{"formula": "Au2InGaTe4", "sg": "P1, triclinic", "xc": "TM", "remark": "doubtful: it includes the strain energy of another functional's geometry", "energy of formation [eV/atom]": -0.14}
{"formula": "Ba2TlNbO6", "sg": "Fm-3m", "xc": "DFT-PBEsol", "volume [Å³/atom]": 14.8}
{"formula": "sodium disulfide (NaS)", "sg": "P-1, triclinic", "case": "in the NaSe lattice", "xc": "DFT-PBEsol", "static permittivity": 9.0}
{"formula": "YZn2Ga2", "sg": "I4/mmm, tetragonal", "case": "P = 1.5 GPa", "xc": "AM05", "density of states within about 0.2 eV of the Fermi level [states/eV per atom]": 0.240}